Calculated properties

Cu₆Te₂SSe₃ in P3m1 / MACE-MPA-0 (machine-learned potential) (remark: doubtful: the cell and its end members may not have kept one structure) / energy of mixing from Cu2SSe and Cu2TeSe in the P3m1 structure 7.655 meV/atom